- CuCd$_{2}$GaS$_{4}$ (space group I$\bar{4}$2m, tetragonal): r2SCAN+D3(BJ) (remark: doubtful: it includes the strain energy of another functional's geometry) formation energy per atom -0.76 eV atom⁻¹
- Mg$_{6}$TeSe$_{5}$ (space group C2/m, monoclinic): PET-OMat-S (machine-learned potential) formation energy per atom -1.15 eV atom⁻¹
- NbVMo$_{2}$Se$_{6}$Te$_{2}$ (space group Imm2, orthorhombic): rev-vdW-DF2 formation energy per atom -0.62 eV atom⁻¹
- Zr$_{8}$Cu$_{2}$FeNi (space group P422, tetragonal): LDA formation energy per atom -0.21 eV atom⁻¹